Within WC, body-centered cubic gold is found to have an average band velocity magnitude at E<sub>F</sub> of 13.90 10⁵ m/s, an elastic modulus C<sub>11</sub> of 160.2 GPa, an elastic modulus C<sub>12</sub> of 170.7 GPa and an elastic modulus C<sub>44</sub> of 68.46 GPa.
Within DFT-r2SCAN, metallic silver (space group Im-3m, No. 229) is found to have an average band velocity magnitude at E<sub>F</sub> of 14.29 10⁵ m/s, an elastic modulus C<sub>11</sub> of 94.21 GPa, an elastic modulus C<sub>12</sub> of 101.8 GPa and an elastic modulus C<sub>44</sub> of 58.49 GPa.